| crystal | space group | functional | result |
|---|---|---|---|
| In4GaNSb4 | R3m | hybrid DFT (HSE06) | volume 29.7 Å³ per atom |
| La2CuAsS5 | Ima2 | DFT-PBEsol | transverse speed of sound in a polycrystal 2.642 km/s; elastic Debye temperature 322.4 K |